| formula | space group | system | theory | remark | overall reaction energy per atom removed [eV] |
|---|---|---|---|---|---|
| bulk GaF3 | R-3c | etch reaction GaF3(s) + 2 N2H4(g) → GaF3(N2H4)2(g) | rev-vdW-DF2//r2SCAN+rVV10 | only r2SCAN+rVV10 has a lab check's verdict | -0.35 |